Calculated properties

compound	symmetry	system	method	result
MoZrN2	Pnma	-	PBEsol	formation energy -1.31 eV per atom
CoRu7	P-6m2	-	HSE06	calculated band gap 0.00 eV
AlZn7Ba2	P-4m2	-	r²SCAN+SOC	density of states within about 0.4 eV of the Fermi level 0.566 states/eV per atom
CoTa4P (101)	P4/mcc	thickness t = 3.8 Å	HSE06	calculated band gap 0.00 eV